crystal	case	method	remark	mag. moment on the F (atomic spheres, 6.93 fs) [Bohr magnetons]	mag. moment on the F (atomic spheres, 15.22 fs) [Bohr magnetons]	mag. moment on the F (atomic spheres, 23.66 fs) [Bohr magnetons]	mag. moment on the F (atomic spheres, 35.86 fs) [Bohr magnetons]	mag. moment on the F (atomic spheres, 49.9 fs) [Bohr magnetons]
initially bare cubic TaN(100), then modified (N replaced by 3 F: 2.6 per nm²)	recoil ejection of F from the surface, PKA: outermost F with 1 F–Ta bond to the surface, E_PKA = 6.487 eV, direction: outward normal, cell: 0.77 nm², temperature: 0 K, one trajectory	r²SCAN molecular dynamics	the fragment may still share charge with the slab where its flight was stopped	0.00	0.01	0.14	0.33	0.44